HSE06 ΔSCF on r²SCAN+rVV10 geometries run on hydroxylated monoclinic HfO2 (001) facet with 7.6 μ-OH groups per nm², surface Hf atom (bonded to 6 O, and to N of the adsorbate; 0.9 Å below the adsorbate-free surface's top heavy atom) beside the adsorbed product of the step O-H* + Ta(NtBu)(NEt2)3 → O-Ta(NtBu)(NEt2)2* + HNEt2, adsorbed at a surface density of 0.95 × 10¹⁴ per cm² (remark: its lab check passed, but had no case like this; its calibration, in a metal, may not carry over; the product may have lower forms; less sure for a transition metal in a compound) finished: binding energy Eb of the hafnium 4f7/2 level with respect to the vacuum level of the surface without adsorbates (calibrated to one measured line) = 21.35 eV